{"compound": "Ag₂GeHgS₂Te₂", "space_group": "#5", "method": "r2SCAN meta-GGA", "calculated density [g/cm3]": 6.19, "decomposition energy ΔEd (compound minus competing phases) [meV atom⁻¹]": 44, "crystal binding energy relative to isolated atoms [eV per atom]": 2.76}